{"formula": "unsupported 6-cation-layer ZrO2 (100) slab cleaved from the antipolar Pbca phase", "case": "planes indexed using lattice constants 10.1, 5.3, 5.1 Å, after adsorption of 1 H2O on each face of the 27 Å² cell", "xc": "LDA on r²SCAN+rVV10 geometries", "remark": "not checked against measurements", "energy relative to the bulk monoclinic (P21/c) phase and free H2O at 0 K [meV per cation]": 214.5, "energy of the crystal that it was cut from relative to the bulk monoclinic (P21/c) phase [meV per cation]": 26.4}
{"formula": "slab model of the tetragonal HfO2 (100) surface (P42/nmc, free-standing, 8 cation layers)", "case": "planes indexed using lattice constants 3.6, 3.6, 5.2 Å, after adsorption of 4 H2O on each face of the 37 Å² cell", "xc": "one-shot HSE06 on r²SCAN+rVV10 orbitals and geometries", "remark": "not checked against measurements; it may have no barrier to the lower form; only metastable", "energy relative to the bulk monoclinic (P21/c) phase and free H2O at 0 K [meV per cation]": 41.7}
{"formula": "freestanding Hf0.5Zr0.5O2 membrane with (010) faces and 6 cation layers, derived from the polar oIII polymorph (Pca2_1)", "case": "P ∥ c, alternating Hf/Zr planes, 3 H2O(ads)/27 Å² on each face", "xc": "r²SCAN+rVV10", "remark": "not checked against measurements", "energy relative to the bulk monoclinic (P21/c) phase and free H2O at 0 K [meV per cation]": -92.2, "energy of the crystal that it was cut from relative to the bulk monoclinic (P21/c) phase [meV per cation]": 38.7}